DFT results

evGW0@r²SCAN run on PtHf2S2Se4 (space group No. 8), +2% uniaxial strain along [001] finished: computed energy band gap = 1.76 eV
MS-B86bl run on MnSmGe (space group No. 129) finished: computed energy band gap = 0.00 eV
TASK run on TiPb2O4 (space group No. 139) finished: computed energy band gap = 2.08 eV
evGW0@r²SCAN run on Zn5HgSe2Te4 (space group No. 156) finished: computed energy band gap = 0.90 eV
HISS+SOC run on Tl3AuTi4 (space group No. 123) finished: computed energy band gap = 0.00 eV
PBEsol+DMFT run on HfFe4Zr (space group F-43m), -1% uniaxial strain along [001] finished: computed energy band gap = 0.00 eV
hybrid DFT (HSE06) run on ZrNbCu2Sn4 (space group Cm), at 4 GPa finished: computed energy band gap = 0.00 eV
HSE06+D3(BJ) run on W3ZrS6Te2 (space group Imm2), -2% uniaxial strain along [001] finished: computed energy band gap = 0.00 eV
hybrid DFT (HSE06) run on ZnPbMgSe3 (space group No. 156) finished: computed energy band gap = 0.74 eV
vdW-DF-C09 run on SnGaTi6 (space group No. 25) finished: computed energy band gap = 0.00 eV
DFT (LDA) run on Lu2Ba2O5 (space group No. 12) finished: computed energy band gap = 2.99 eV
DFT (LDA) run on InPd4Mn3 (space group No. 139) (remark: not the ground state) finished: computed energy band gap = 0.00 eV
HSE06+D3(BJ) run on SNF (space group No. 114) (remark: doubtful: differences from other cells or methods may come from unequal k-meshes, smearings or other settings) finished: computed energy band gap = 4.78 eV
hybrid DFT (HSE06) run on alpha-Zn3P2 (space group No. 137), -1% biaxial strain in the (001) plane finished: computed energy band gap = 1.18 eV [experimental value: unstrained Zn3P2 (P42/nmc): band gap 1.5 eV]
hybrid DFT (HSE06) run on SnIn2Pd6Sb (space group No. 187) finished: computed energy band gap = 0.00 eV
hybrid DFT (HSE06) run on AlAuS2 (space group No. 122) finished: computed energy band gap = 1.93 eV